{"compound": "(2×1) Si(100) with one hydrogen atom chemisorbed on each atom of the surface dimers", "system": "etch step (*Si)2(*SiH)SiF + HF(g) → (*Si)(*SiH)SiF2 + *SiH (HF breaking the Si-Si back bond; biaxially strained by +2%), 1.23 nm² cell", "method": "transition-state theory on HSE06-D3(BJ)//r2SCAN+rVV10 with a ωB97M-V cluster correction", "remark": "r2SCAN+rVV10 missed its lab check on barriers", "base-10 logarithm of the reaction rate in s⁻¹ per unoccupied site, starting from the gaseous reactant at 1 Torr and 25 °C": -18.9, "base-10 logarithm of the reaction rate in s⁻¹ per unoccupied site, starting from the gaseous reactant at 1 Torr and 250 °C": -9.5, "base-10 logarithm of the reaction rate in s⁻¹ per unoccupied site, starting from the gaseous reactant at 1 Torr and 600 °C": -4.4, "log₁₀ of the surface reaction rate constant k (s⁻¹) from the adsorbed state at 25 °C": -14.9, "log₁₀ of the surface reaction rate constant k (s⁻¹) from the adsorbed state at 250 °C": -3.4, "log₁₀ of the surface reaction rate constant k (s⁻¹) from the adsorbed state at 600 °C": 2.8}
{"compound": "single-silanol-terminated (101) surface of α-cristobalite SiO₂ with a hydroxyl density of 4.9 nm⁻²", "system": "etch step (*NH)SiF3 + H2O(g) → *NH2 + SiF3(OH)(g) (H2O breaking the last Si-N back bond), 1.63 nm² cell", "method": "transition-state theory on r2SCAN+rVV10", "remark": "this method missed its lab check on barriers", "base-10 logarithm of the reaction rate in s⁻¹ per unoccupied site, starting from the gaseous reactant at 1 Torr and 250 °C": -3.5, "base-10 logarithm of the reaction rate in s⁻¹ per unoccupied site, starting from the gaseous reactant at 1 Torr and 600 °C": -1.4, "log₁₀ of the surface reaction rate constant k (s⁻¹) from the adsorbed state at 25 °C": -8.8, "log₁₀ of the surface reaction rate constant k (s⁻¹) from the adsorbed state at 250 °C": -0.1, "log₁₀ of the surface reaction rate constant k (s⁻¹) from the adsorbed state at 600 °C": 4.6}